DFT results

DFT-LDA predicts that an ordered Si₀.₅Ge₀.₅(11-20) slab in P3m1, No. 156 (4.0-Å-thick slab passivated with hydrogen) (remark: doubtful: it includes the strain energy of another functional's geometry) has a surface energy referenced to the bulk and molecular H₂ of 0.169 J m⁻². SevenNet-0 (machine-learned potential) gives a 2H-Ge(10-10) slab (10.4-Å-thick slab passivated with hydrogen) a surface energy referenced to the bulk and molecular H₂ of 0.078 J m⁻². DFT-LDA gives a 3C-CSi(110) slab in F-43m, No. 216 (6.1-Å-thick slab passivated with hydrogen) a surface energy referenced to the bulk and molecular H₂ of -0.175 J m⁻². DFT-LDA predicts that the (11-20) surface of SnGe in R-3m (4.3 Å film, hydrogen-capped) (remark: doubtful: it includes the strain energy of another functional's geometry) has a surface energy referenced to the bulk and molecular H₂ of 0.273 J m⁻². DFT (PBE) gives a hexagonal diamond Si(11-20) slab (3.8-Å-thick slab passivated with hydrogen) (remark: doubtful: it includes the strain energy of another functional's geometry) a surface energy referenced to the bulk and molecular H₂ of 0.149 J m⁻². DFT (PBEsol) gives a Ge₃Si₂Sn(010) slab in Imm2, No. 44 (18.2-Å-thick slab passivated with hydrogen) a surface energy referenced to the bulk and molecular H₂ of 0.274 J m⁻².